DFT results

Calculations on TiW2(001) surface in I4/mmm (19.0 Å thick film) with HSE (remark: doubtful: it includes the strain energy of another functional's geometry) yield a surface formation energy of 4.68 J m⁻².

Calculations on Cl replacing Br (5-fold site) in Na2FeBr4 in Cmmm (dopant: Cl, 12.5%) with GGA-PBEsol yield an electronic DOS in a window of about ±0.4 eV centered on the Fermi energy of 0.466 states/eV per atom, a spin polarization near the Fermi level of -99.98 %, a total spin moment ms of the cell of 8 Bohr magnetons and a maximum spin magnetic moment on a single atom of 3.512 Bohr magnetons.

Calculations on Ba3Pd2Zn4(001) surface in C2/m (8.8 Å thick film) with r2SCAN+SOC (remark: doubtful) yield an electronic DOS in a window of about ±0.2 eV centered on the Fermi energy of 0.709 states/eV per atom.

With PET-MAD-S 1.6 (machine-learned potential), we obtain for Sc2Se3 in Pnma a formation energy per atom of -1.85 eV per atom.

With r²SCAN, we obtain for a neutral vacancy on the B sublattice in HfFe5B2 in Immm (simulation box of 24 atoms) an electronic DOS in a window of about ±0.4 eV centered on the Fermi energy of 0.455 states/eV per atom, a spin polarization near the Fermi level of -7.21 %, a total spin moment ms of the cell of 32.99 Bohr magnetons and a maximum spin magnetic moment on a single atom of 2.589 Bohr magnetons.

Calculations on V8O19N in P1 with LDA+U yield a maximum spin magnetic moment on a single atom of 0.485 Bohr magnetons.

With PET-MAD-S 1.6 (machine-learned potential), we obtain for ordered Mg0.25Cd0.75S0.25Te0.75(11-20) surface in P3m1 (11.1 Å thick film) a surface formation energy of 0.21 J m⁻².

Calculations on Au3Sn in Cmcm with PET-OMat-S (machine-learned potential) (remark: doubtful: it relaxed to a cell whose proportions differ from the given one's by over 8%) yield a mean atomic volume of 20.7 Å3/atom.